DFT results

Formula	Case	Functional	Remark	Thermodynamic threshold (T = 0 K) [eV]
the gas-phase dissociative ionization e⁻ + VO(OH) → VO + OH⁺ + 2 e⁻	-	PBE0-D3(BJ)//ωB97X-D3(BJ)	not checked against measurements	17.22
the gas-phase dissociative electron attachment e⁻ + W(NtBu)(NMe2) → W(NtBu) + NMe2⁻	-	r2SCAN-D4//ωB97X-D3(BJ)	not checked against measurements; a ground state's spin is unsure	3.26
the gas-phase dissociative electron attachment e⁻ + GaMe2(OSiMe3) → GaMe2⁻ + OSiMe3	-	B2GP-PLYP-D3(BJ)//ωB97X-D3(BJ)	not checked against measurements	4.05
gas-phase dissociative electron attachment e⁻ + ReO(NMe2) → ReO⁻ + NMe2	-	B2GP-PLYP-D3(BJ)//ωB97X-D3(BJ)	not checked against measurements	2.63
gas-phase electron–CrO2I2 collision process yielding the CrO2I⁺ fragment ion, a neutral I atom and 2 free electrons	-	CCSD(T)//ωB97X-D3(BJ)	not checked against measurements; some of this molecule's thresholds have a large triples correction; includes a large, rough spin-orbit shift; a ground state's spin is unsure	12.19
gas-phase ion-pair formation e⁻ + ZnCl(hfac) → ZnCl⁺ + hfac⁻ + e⁻	hfac: hexafluoroacetylacetonato	ωB97M-V//ωB97X-D3(BJ)	not checked against measurements	9.12
the gas-phase dissociative ionization e⁻ + HfCl4(PMe3) → HfCl3(PMe3) + Cl⁺ + 2 e⁻	-	B2GP-PLYP-D3(BJ)//ωB97X-D3(BJ)	not checked against measurements	18.04
gas-phase dissociative ionization e⁻ + TaCl5(thf) → TaCl5 + THF⁺ + 2 e⁻	thf: tetrahydrofuran	r2SCAN-D4//ωB97X-D3(BJ)	not checked against measurements	9.98
gas-phase electron–CrO2Cl collision process yielding the CrO2⁺ fragment ion, a neutral Cl atom and 2 free electrons	-	CCSD(T)//ωB97X-D3(BJ)	not checked against measurements; some of this molecule's thresholds have a large triples correction; spin-contaminated	13.07
gas-phase dissociative ionization e⁻ + Nb(NtBu)F → NbF⁺ + NtBu + 2 e⁻	-	r2SCAN-D4//ωB97X-D3(BJ)	not checked against measurements	12.65
the gas-phase dissociative ionization e⁻ + CH2SH → H2CS⁺ + H + 2 e⁻	parent molecule: sulfanylmethyl radical	r2SCAN-D4//ωB97X-D3(BJ)	not checked against measurements	11.23
gas-phase dissociative ionization e⁻ + TaCl5(NMe3) → TaCl4(NMe3) + Cl⁺ + 2 e⁻	-	ωB97M-V//ωB97X-D3(BJ)	not checked against measurements	16.35